Calculated properties

crystal  symmetry  method  electron effective mass [m₀]
CdHgGeSiP4  I-4  BEEF-vdW  0.08